Simulation summary

orthorhombic Hf₃Pd₃Al₂ in Cmcm, slab: large
functional: DFT-r2SCAN
remark: −1.18 eV on another face
r²SCAN ΔE_ads(H): -0.59 eV

cubic ErGaF₆ in Fm3̄m, (100) facet
functional: r2SCAN+rVV10
remark: about 1.3 eV less on a face of like energy; 4f levels left out
χ (semilocal DFT): 4.17 eV
ionisation energy I at the semilocal level: 11.63 eV

triclinic Y₇GaCr₈Te₈O₄₈ in P1̄
functional: r2SCAN+U
E_f: -2.32 eV per atom

monoclinic Li₂Mn₂C₁₂O₁₂·2H₂O in P2₁/c
functional: DFT-r2SCAN
B0: 42 GPa

cubic PbSn₃Te₄ in Pm3̄m, (110) facet
functional: RPBE
hydrogen adsorption energy calculated with the RPBE functional: 1.18 eV

tetragonal Cs₂Rb₄O in I4/mmm
functional: DFT-r2SCAN
B0: 3 GPa

alpha-Ge
functional: DFT-HSE06
hole Fermi surface complexity factor (HSE06): 1.9
smallest principal hole effective mass (HSE06): 0.26 m_0
largest eigenvalue of the HSE06 hole effective mass tensor: 0.26 m_0
minimum vertical separation between the two highest valence bands near the VBM (HSE06): 0.00 eV
assured HSE06 complexity factor for holes: 1.9
assured valence-band density of states effective mass at the HSE06 level: 0.39 m_0

cubic YHg in Pm3̄m, (211) facet
functional: r2SCAN+rVV10
electron work function: 3.50 eV